InAlBi2 (Pmn2_1, orthorhombic) by GGA-PBEsol => calculated band-gap energy 0.00 eV